| Crystal | Symmetry | Theory | Volume per atom [Å3/atom] |
|---|---|---|---|
| La5YIr3 | Cm, no. 8 | r²SCAN | 32.7 |
| Zn2ZrO4 | R-3, no. 148 | r²SCAN | 13.4 |
| CsNi3In4 | R-3m, no. 166 | r2SCAN+rVV10 | 23.0 |
| TaPt | Pmma, no. 51 | PBEsol | 15.9 |